{"compound": "TaNbC", "space_group": "P3m1, No. 156", "method": "DFT (LDA)", "theoretical band gap [eV]": 0.00}
{"compound": "WMo3O12", "space_group": "Pm, No. 6", "system": "shear strain of +0.75% between the [010] and [100] directions", "method": "rev-vdW-DF2", "theoretical band gap [eV]": 1.34}